Simulation summary

We ran SCAN on the neutral lithium interstitial in BP (Imm2, no. 44) ((110) biaxial strain ε = -1.2%, 32-atom cell, B-rich limit) (remark: doubtful: it includes the strain energy of another functional's geometry) and found that its formation energy is 2.1 eV.

When bismuth substituting for antimony in FeSb3 (Im-3, no. 204) (1/24 substitution) is calculated with PBEsol, the unit-cell parameter a is 9.059 Å, the average distance from the dopant site to its 2 nearest neighbors is 2.574 Å and the relative change in mean atomic volume is 0.557 %.

We ran PBEsol on Ta6CN2 (P312, no. 149) and found that its mean density of states in a window of roughly ±0.4 eV centred on E_F is 0.306 states/eV per atom, its isotropic shear modulus μ (Hill approximation) is 160.7 GPa, its E_Hill is 408.8 GPa, its frequency of the highest optical mode at Γ in the computed cell is 699.5 1/cm, its alloy formation enthalpy from the P-31m parent compounds Ta2N and Ta2C is -28.10 meV/atom and its Hill-averaged Poisson ratio is 0.272.

When In6AlGaP2Sb6 (Imm2) is calculated with r²SCAN, the mean separation ⟨d⟩ between aluminum and its 4 closest neighbors is 2.659 Å.